Calculated properties

- Ru in Fm-3m: PBE length of lattice vector a 3.809 Å, crystallographic density D_x 12.14 g/cm³, nearest-neighbor distance averaged over all atoms 2.694 Å, mean nearest-neighbour (NN) distance of ruthenium for a coordination number of 12 2.694 Å; vs observed: Ru (hexagonal, P63/mmc): density 12.41 g/cm³ (293 K)
- WMo2S6 in Cm: PBE (remark: doubtful: it includes the strain energy of another functional's geometry) E_mix (ref. MoS2 and WS2, both R3m) -2.496 meV per atom
- MnSe, film, in (001) orientation,, roughly 10 Å in thickness, outermost Mn sites occupied by Fe: LDA work function 4.80 eV
- Ti3N2O3 in Cmcm, neutral Li at an interstitial site, 48-atom cell, μ_i = μ_i(pure element): PBEsol E_f -1.54 eV
- Ti2NbHf2C5 in Imm2, (010) surface, 6.7 Å slab: PBEsol work function 3.93 eV
- W3S5Se in Cm, Ta substituting for W (next to 5 S and 1 Se), 1 of 9 replaced: PBE+D3(BJ) length of lattice vector a 12.19 Å, b lattice parameter 3.202 Å, cell parameter along the c axis 9.540 Å, mean distance between the dopant and its 6 nearest neighbours 2.464 Å, change in cell volume per atom -0.040 %
- CrLi2F6 in P42/mnm, Sb substituting for Cr, 1 of 4 replaced: PBEsol total spin magnetic moment of the cell 7 μB, maximum site-projected spin moment 1.867 μB
- RbScO2 in R-3m, (11-20) surface, 4.8 Å film: PBE (remark: doubtful: it includes the strain energy of another functional's geometry) surface energy per unit area 0.83 J/m^2